{"compound": "LiHf2N3", "space_group": "Cmcm", "method": "r2SCAN", "energy above hull [meV/atom]": 116, "cohesive energy [eV/atom]": 6.44, "density [g/cm³]": 8.36, "formation energy with spin-orbit coupling [eV/atom]": -1.662}